FeGe (space group C2/m, #12), Sn in dilute solid solution by r2SCAN -> Ge-site substitutional solution enthalpy of Sn 0.45 eV, solution energy of Sn on the Ge site at saturation 0.45 eV, Sn_Ge defect relaxation volume ΔV$_{rel}$ 7.4 Å^3